DFT results

We ran r²SCAN+DMFT at 600 K, paramagnetic on Ca2MnF6 [I4/mmm] (double counting: following, kelvin: 600) and found that its PM-state E_gap (DMFT) is 7.8 eV and its max. long-lived local moment mz (DMFT, PM phase) is 4.90 Bohr magnetons.